DFT results

- Zn2Ti3O8 in #12, neutral Li in an interstitial position, 26-atom cell: r2SCAN+D3(BJ) calculated widest gap near the Fermi level 2.734 eV, calculated gap between filled and empty levels 0.000 eV
- BaPdZn2 in #63: r2SCAN volume 23.4 Å³ per atom